DFT results

Within DFT-HSE06, a thin (11-20)-oriented layer of TiAuAl intermetallic (about 11 Å thick, with Ga for the outermost Al) (remark: doubtful) is found to have a WF of 4.5 eV. The (001) surface of SmScSi (I4/mmm) (7.8 Å film) was studied in HSE12s, where its WF equals 2.3 eV. The (110) face of Mg2NbPd3 intermetallic (P4/mmm) (8.2 Å film) was studied in SG4, where its WF equals 4.1 eV. The (110) face of Sr2Cu intermetallic (I4/mmm) (8.0 Å film) was studied in rev-vdW-DF2, where its WF equals 2.6 eV. The (10-10) surface of Fe3Al2Ge (P63/mmc) (8.4 Å film) was studied in DFT-r2SCAN, where its WF equals 4.4 eV. The (10-10) face of niobium (P63/mmc) (9.4 Å film) was studied in r2SCAN+rVV10, where its WF equals 4.1 eV. Measurements on Nb (bcc, Im-3m) find a work function of 3.99 eV (thermionic). The (110) surface of BaPdZnSb2 (P4/nmm) (9.5 Å film) was studied in HSE03+SOC, where its WF equals 3.6 eV. The (100) surface of AgCu9 (C2/m) (16.2 Å film) was studied in DFT-HSE06, where its WF equals 4.1 eV.